Computed values

Formula; Case; Theory; Remark; IE_v [eV]; Ionization energy (adiabatic) [eV]; Electron affinity E(optimized neutral) − E(optimized anion) [eV]
gaseous CoCl(CO)3; name: tricarbonylchlorocobalt; r²SCAN-D4//ωB97X-D3(BJ); "not checked against measurements; a ground state's spin is unsure"; 9.14; 8.98; 2.41